Computed values

crystal; space group; system; theory; theoretical energy band gap [eV]
In₂GaSb₃ (010) surface; Imm2, #44; 20.3 Å thin film; DFT (r2SCAN); 0.45
MgPt₃O₈; R-3m, #166; two-dimensional (2D) nanosheet, 1 layer thick; r2SCAN+D3(BJ); 0.00